Calculated properties

## VTiSi2 in No. 65
LAK results
formation energy: -0.33 eV atom⁻¹

## Fe2Co2Ni in No. 107
DFT (PBE) results
remark: doubtful: it includes the strain energy of another functional's geometry
formation energy: 0.06 eV atom⁻¹